wurtzite GaN [P6_3mc, no. 186], complex formed by a zinc dopant on a gallium site and a boron dopant on a gallium site, charge 0, spin 1/2, about C1 symmetry, nucleus: Ga with 4 N at 1.94 to 1.96 Å, 3.5 Å from the atom with the most spin by HSE06 (remark: the isotropic part lacks core polarization) => isotropic ⁶⁹Ga hyperfine coupling a -9.71 MHz, axial ⁶⁹Ga hyperfine coupling b (A∥ = a + 2b) 0.48 MHz